{"compound": "the gas-phase dissociative ionization e⁻ + SnF3(OH) → SnF2(OH)⁺ + F + 2 e⁻", "method": "ωB97M-V//ωB97X-D3(BJ)", "remark": "not checked against measurements", "thermochemical threshold Eth(0 K) [eV]": 13.99}